r2SCAN with HSE06 band edges run on Si2ON2 [Cmc21], vanadium atom occupying a Si lattice site finished: PL band width W(300 K) for hole capture by the -1 state = 0.72 eV
r2SCAN+rVV10 with HSE06 band edges run on Cs2Ni3S4 [P63/mmc], F on S's site, site 4f at 1/3 2/3 0.65 finished: luminescence band width at 300 K for capture of an electron by the defect with charge +1 = 0.33 eV
r2SCAN with HSE06 band edges run on CaTiTeO6 [P312], Ti(Te) (remark: further charges may be stable) finished: luminescence band width at 300 K for capture of an electron by the defect with charge -1 = 0.68 eV
r2SCAN with HSE06 band edges run on α-Ga4GeO8 [C2/m], Mg on Ga's site, site 4i at 0.24 0 0.64 (remark: further charges may be stable) finished: luminescence band width at 300 K for capture of an electron by the defect with charge 0 = 0.69 eV